First-principles data

ωB97M-V/SMD//B3LYP-D4 with no outer waters gives [Ca(C2HO4)(H2O)6]+ in water (dodecahedral, singlet, ligand bound by 2 carboxyl O, protonated at carboxyl O; ligand, in any protonation state: oxalate) a HOMO energy level (E_HOMO) of -10.271 eV, a LUMO energy (may be a diffuse state) of 0.408 eV, a solvation energy ΔE_solv in implicit solvent of -404.0 kJ/mol and a magnitude of the dipole moment with the center of mass as origin of 20.44 D.
ωB97M-V/SMD//B3LYP-D4 with no outer waters predicts that [Sn(C2O4)2]²⁻ in aqueous solution (distorted seesaw, singlet, ligand bound by 4 carboxyl O; ligand, in any protonation state: oxalate) has a HOMO energy level (E_HOMO) of -9.180 eV, a LUMO energy (may be a diffuse state) of 0.804 eV, a solvation energy ΔE_solv in implicit solvent of -737.3 kJ/mol and a magnitude of the dipole moment with the center of mass as origin of 14.86 D.
ωB97M-V/SMD//B3LYP-D4 with no outer waters gives [Ru(C3H2O4)3]3- (solvent: water) (octahedral, doublet, ligand bound by 6 carboxyl O; ligand, in any protonation state: malonate) a HOMO energy level (E_HOMO) of -8.425 eV, a LUMO energy (may be a diffuse state) of -0.323 eV, a solvation energy ΔE_solv in implicit solvent of -1381.9 kJ/mol and a magnitude of the dipole moment with the center of mass as origin of 4.97 D.
ωB97M-V/SMD//B3LYP-D4 with no outer waters predicts that aqueous [Rh(C3H2O4)(H2O)4]⁺ (octahedral, singlet, ligand bound by 2 carboxyl O; ligand, in any protonation state: malonate) has a HOMO energy level (E_HOMO) of -10.273 eV, a LUMO energy (may be a diffuse state) of -0.184 eV, a solvation energy ΔE_solv in implicit solvent of -490.6 kJ/mol and a magnitude of the dipole moment with the center of mass as origin of 20.19 D.
ωB97M-V/SMD//B3LYP-D4 with no outer waters predicts that [WO3(C9H6NO)(OH)]²⁻ in aqueous solution (distorted octahedral, singlet, ligand bound by 1 phenolic O and 1 ring N; ligand, in any protonation state: 8-hydroxyquinolinate) has a HOMO energy level (E_HOMO) of -7.654 eV, a LUMO energy (may be a diffuse state) of 0.337 eV, a solvation energy ΔE_solv in implicit solvent of -906.1 kJ/mol and a magnitude of the dipole moment with the center of mass as origin of 19.40 D.
ωB97M-V/SMD//B3LYP-D4 with no outer waters gives aqueous [WOF2(OH)3]²⁻ (octahedral, doublet) a HOMO energy level (E_HOMO) of -7.058 eV, a LUMO energy (may be a diffuse state) of 1.024 eV, a solvation energy ΔE_solv in implicit solvent of -905.8 kJ/mol and a magnitude of the dipole moment with the center of mass as origin of 2.95 D.
ωB97M-V/SMD//B3LYP-D4 with no outer waters gives [Au(SO4)2]3- (solvent: water) (linear, singlet, ligand bound by 2 sulfuryl O; ligand, in any protonation state: sulfate) a HOMO energy level (E_HOMO) of -9.097 eV, a LUMO energy (may be a diffuse state) of 0.947 eV, a solvation energy ΔE_solv in implicit solvent of -1560.3 kJ/mol and a magnitude of the dipole moment with the center of mass as origin of 0.66 D.
ωB97M-V/SMD//B3LYP-D4 with no outer waters predicts that aqueous [Sn(NO3)(OH)(H2O)] (roughly pyramidal, with the ion at the apex, singlet, ligand bound by 2 O; ligand, in any protonation state: nitrate) has a HOMO energy level (E_HOMO) of -9.699 eV, a LUMO energy (may be a diffuse state) of 0.463 eV, a solvation energy ΔE_solv in implicit solvent of -107.3 kJ/mol and a μ of 12.07 D.
ωB97M-V/SMD//B3LYP-D4 with no outer waters predicts that [CeF2(H2O)7]2+ (solvent: water) (tricapped trigonal prismatic, singlet) has a HOMO energy level (E_HOMO) of -12.269 eV, a LUMO energy (may be a diffuse state) of -2.339 eV, a solvation energy ΔE_solv in implicit solvent of -1040.8 kJ/mol and a magnitude of the dipole moment with the center of mass as origin of 21.18 D.
ωB97M-V/SMD//B3LYP-D4 with no outer waters predicts that [In(C6H18N4)(H2O)2]³⁺ dissolved in water (distorted octahedral, singlet, ligand bound by 4 amine N; ligand, in any protonation state: triethylenetetramine) has a HOMO energy level (E_HOMO) of -10.679 eV, a LUMO energy (may be a diffuse state) of 0.140 eV, a solvation energy ΔE_solv in implicit solvent of -1684.0 kJ/mol and a magnitude of the dipole moment with the center of mass as origin of 6.80 D.
ωB97M-V/SMD//B3LYP-D4 with no outer waters gives TaO(C2H4NO2)2(OH)2⁻ (aq) (pentagonal bipyramidal, singlet, ligand bound by 2 amine N and 2 carboxyl O; ligand, in any protonation state: glycinate) a HOMO energy level (E_HOMO) of -9.999 eV, a LUMO energy (may be a diffuse state) of 0.859 eV, a solvation energy ΔE_solv in implicit solvent of -330.0 kJ/mol and a magnitude of the dipole moment with the center of mass as origin of 4.09 D.
ωB97M-V/SMD//B3LYP-D4 with no outer waters gives [Pt(C2H7NO)2]2+ (solvent: water) (square planar, singlet, ligand bound by 2 alcohol OH and 2 amine N, protonated at coordinated alcohol O ×2; ligand, in any protonation state: ethanolamine) a HOMO energy level (E_HOMO) of -9.900 eV, a LUMO energy (may be a diffuse state) of 0.659 eV, a solvation energy ΔE_solv in implicit solvent of -818.6 kJ/mol and a magnitude of the dipole moment with the center of mass as origin of 2.90 D.
ωB97M-V/SMD//B3LYP-D4 with no outer waters predicts that the uncharged aqueous species [Ba(C6H6O7)(H2O)8] (distorted bicapped square antiprismatic, singlet, ligand bound by 1 alcohol OH and 1 carboxyl O, protonated at carboxyl O and coordinated alcohol O; ligand, in any protonation state: citrate) has a HOMO energy level (E_HOMO) of -9.856 eV, a LUMO energy (may be a diffuse state) of 0.338 eV, a solvation energy ΔE_solv in implicit solvent of -337.9 kJ/mol and a μ of 27.21 D.
ωB97M-V/SMD//B3LYP-D4 with no outer waters predicts that aqueous [Ce(NO3)(OH)(H2O)6]²⁺ (distorted capped square antiprismatic, singlet, ligand bound by 2 O; ligand, in any protonation state: nitrate) has a HOMO energy level (E_HOMO) of -11.154 eV, a LUMO energy (may be a diffuse state) of -2.302 eV, a solvation energy ΔE_solv in implicit solvent of -1015.5 kJ/mol and a magnitude of the dipole moment with the center of mass as origin of 20.85 D.
ωB97M-V/SMD//B3LYP-D4 with no outer waters gives aqueous [Si(C9H6NO)(OH)4]⁻ (trigonal bipyramidal, singlet, ligand bound by 1 phenolic O; ligand, in any protonation state: 8-hydroxyquinolinate) a HOMO energy level (E_HOMO) of -7.724 eV, a LUMO energy (may be a diffuse state) of 0.576 eV, a solvation energy ΔE_solv in implicit solvent of -272.6 kJ/mol and a magnitude of the dipole moment with the center of mass as origin of 10.34 D.